1. monoclinic ZrO<sub>2</sub>, zirconium-site rhenium (ReZr), net spin moment: 1 μB for charge -4, 0 μB for charge -5: DD-r²SCAN (remark: one charge is never the lowest (negative U); the host also self-traps holes; such values missed their lab check) vertical emission energy for radiative hole capture at charge state -5 4.51 eV
2. single Mn adatom on suspended graphene with a 555-777 divacancy (3 pentagons, 3 heptagons): HSE06+rVV10 on r²SCAN+rVV10 geometries (remark: the same calculation in r2SCAN+rVV10 missed its lab check) E<sub>bind</sub> at the most favourable binding site, free-atom reference, positive when bound 1.60 eV, ΔE<sub>min</sub> (ref. adatom on pristine sheet) -1.56 eV
3. Lu-doped wurtzite AlN with Lu on 16.7% of cation sites, (0001) film, ε<sub>xx</sub> = ε<sub>yy</sub> = -3%, single SQS cell (Al<sub>40</sub>Lu<sub>8</sub>N<sub>48</sub>), lowest unconstrained switching pathway found, 48 f.u. switched: r²SCAN+rVV10 (remark: not checked against measurements) activation barrier for ferroelectric switching 83.6 meV per formula unit
4. rearranged form of bare β-Si3N4(0001), after replacing 2 N by 3 O at 2.0 places per nm², A = 1.50 nm² per surface cell: HSE06//r²SCAN+rVV10 (remark: a rebuilt layer, which a real surface needn't reach) VBM of the upper half of the slab vs. vacuum -7.25 eV, local LUMO energy in the slab's upper half (vacuum level as zero) -2.67 eV
5. clean C54-TiSi<sub>2</sub>(001), reaction Ru(tmm)(CO)3 → Ru(tmm)(CO)2* + CO* (Ru(tmm)(CO)3 = tricarbonyl(trimethylenemethane)ruthenium) at a full inhibitor layer of trimethoxy(propyl)silane (bound by Si(nPr)(OMe)3 → SiC5H13O2* + CH3O*; 1.3 per nm²), surface cell area 1.57 nm², p = 10 Pa: transition-state theory on r²SCAN+rVV10 (remark: not checked against measurements; from a constrained structure, not a true saddle; the inhibitors move aside, over an unknown barrier; the slab has a lower form; the top may be a constrained point on the way into the layer; with estimated vibrations) Arrhenius E<sub>a</sub> of the reaction from the adsorbed state at 250 °C 0.26 eV, log10(ν / s⁻¹) of the reaction out of the adsorbed state at 250 °C 13.5, log10 of the surface reaction rate constant relative to the adsorbed state, k in s⁻¹, T = 250 °C 11.0, log10(k_−1/s⁻¹) for the reverse step at 250 °C 5.0, log10 of the gross forward rate per site in s⁻¹ at 250 °C, not corrected for the reverse reaction 2.6
6. SiO<sub>2</sub>/Si(001) interface, Si dangling bond (backed by three Si, a model of the Pb1 centre) near the interface, 0.6 Å into the Si from interface 2, total charge 0, reaction: Si-H + H2O → Si-OH + H2: RPBE (remark: one path at one site in one model; not checked against measurements) E<sub>TS</sub> − E<sub>IS</sub> 1.40 eV
7. CH<sub>2</sub>N/Mo(321) adsorption system: RPBE//rev-vdW-DF2 (remark: the same calculation in rev-vdW-DF2 missed its lab check) formation energy E<sub>f</sub> with respect to gaseous CH<sub>4</sub>, NH<sub>3</sub> and H<sub>2</sub> 0.61 eV
8. [MoO<sub>2</sub>(O<sub>2</sub>)(OH)]- (solvent: water), roughly trigonal bipyramidal, singlet, ligand bound by 2 O; ligand, in any protonation state: peroxide: ωB97M-V/SMD//B3LYP-D4 with no outer waters Mo partial atomic charge (IAO) 1.88 e, partial charge of the coordinated O<sub>2</sub> group in the intrinsic atomic orbital basis -0.99 e, average IAO charge per oxo ligand -0.73 e, q<sub>IAO</sub>(OH ligand) -0.44 e, max q<sub>IAO</sub>(H) 0.412 e
9. B–Co pair (neutral atoms, isolated), lowest potential curve found, separated-atom asymptote set to zero: scalar-relativistic Hartree-Fock (remark: not checked against measurements) potential energy of interaction with the atoms 1.4 Å apart 3.618 eV
10. 4H-SiC (P63mc), P on Si's site next to a vacancy of Si, 4H polytype, charge -1, spin 1, on the hexagonal site of Si and the quasi-cubic site of Si, about Cs symmetry, nucleus: Si with 4 C at 1.83 to 1.90 Å, 1.83 Å from the atom with the most spin, mean of 2 alike: PBEsol on HSE06 geometries Voronoi spin population of the atom 0.011 electrons
11. reaction Al(acac)I2* → Al(acac)I* + I* on Al-terminated θ-CuAl2(001), acac: acetylacetonate: r²SCAN+rVV10//rev-vdW-DF2 (remark: the same calculation in rev-vdW-DF2 missed its lab check) transition-state energy referenced to the vapor-phase reactant -2.25 eV
12. α-cristobalite SiO2(101) with 4.9 single silanols per nm², band of the rock of CH3 bonded to N (mixed with the antisymmetric deformation of CH3 bonded to N; N-C stretch of CH3 bonded to N; the highest in wavenumber of 3 such; one mode per cell) at the reacting site after the step O-Hf(C5H5)(NMe2)2* → O-HfH(C5H5)(NMe2)* + MeN=CH2 (earlier: HfCp(NMe2)3 binds at O-H and loses NMe2 as HNMe2), 1.6 nm² cell: rev-vdW-DF2 (remark: such values missed their lab check in r2SCAN+rVV10; the product may have lower forms) harmonic vibrational wavenumber ν̃ 1247 cm⁻¹